Computed values

1. clean NiAl(110), Si atom (in C6H18N3Si; bonded to 3 N, and to Ni of the surface) of reacted SiH(NMe2)3 (split into C6H18N3Si (on Al and Ni) and H (on Ni)), coverage 1.08 per nm²: RPBE ΔSCF on r2SCAN+rVV10 geometries (remark: not checked against measurements; other products may be lower) core-level Si 2p3/2 binding-energy shift (relative to Si bonded to H and 3 N in gaseous SiH(NMe2)3, after adding the adsorbate-free surface's work function) -0.46 eV
2. pair of neutral Cl and Rh atoms in vacuum, lowest electronic state found, head-on collision, by centre-of-mass energy: scalar-relativistic Hartree-Fock (remark: not checked against measurements) minimum interatomic separation R_min in a collision at 1 eV 1.823 Å, minimum interatomic separation R_min in a collision at 3 eV 1.723 Å, minimum interatomic separation R_min in a collision at 10 eV 1.520 Å, minimum interatomic separation R_min in a collision at 30 eV 1.283 Å, minimum interatomic separation R_min in a collision at 100 eV 1.016 Å, minimum interatomic separation R_min in a collision at 300 eV 0.797 Å
3. rutile GeO2 (P42/mnm), P on Ge's site, charge +1, no free-carrier scattering, 1e20 defects/cm³, averaged over directions: PBEsol (partly with r2SCAN force constants) + T-matrix and Boltzmann transport (remark: the same calculation in r2SCAN missed its lab check on dopants that give free carriers; the defect's scattering is probably a little low) lattice thermal conductivity at 300 K with defect scattering from force-constant changes only 40.5 W/(m K)
4. bond scission in a free IrCl2(NH2) molecule to form IrCl2 and NH2: B2GP-PLYP-D3(BJ)//ωB97X-D3(BJ) (remark: not checked against measurements) bond dissociation energy at 0 K 2.86 eV